Compound  Symmetry  System  Functional  Remark  Result
W6NbTa  P4/mmm  under biaxial strain of +1% in the (001) plane  PET-MAD-S 1.6 (machine-learned potential)  -  total energy per atom referenced to zero strain 3.681 meV/atom; ⟨σ_∥⟩ (tension positive) 3.553 GPa
AlCu4Y5  P4/mmm  -  DFT-LDA  -  mean density of states in a window of roughly ±0.2 eV centred on E_F 0.634 states/eV per atom
FeKF6  R-3  -  DFT (PBEsol)  -  VRH shear modulus G 8.65 GPa; E_Hill 22.03 GPa; elastic stiffness c11 28.11 GPa; elastic stiffness c12 9.50 GPa; elastic stiffness c13 8.15 GPa; elastic stiffness c33 39.70 GPa
MnN2Se2  C2/m  uud state  rev-vdW-DF2  doubtful  relative total energy (ferromagnetic start = 0) 0.364 meV per Mn atom
K2Cd2STeSe  Cm  -  HSE06 hybrid DFT  -  calculated energy band gap 2.19 eV
SnMnCl6  P312  in the MgSnCl6 lattice  N12-SX  -  calculated energy band gap 1.88 eV
Hg2Cd2S3Se  Pm  -  TASK  -  average electron effective mass 0.13 m0
C4H4I2HgN2  C2/c  -  rVV10  -  lowest q = 0 optical phonon frequency ν_opt (minus sign if imaginary) 19.52 cm^-1